{"formula": "Pt₅NiAg₄", "sg": "P4/mmm", "xc": "BEEF-vdW", "calculated bandgap energy [eV]": 0.0}
{"formula": "AuCu₂Ag", "sg": "P4/mmm", "xc": "LDA", "calculated bandgap energy [eV]": 0.0}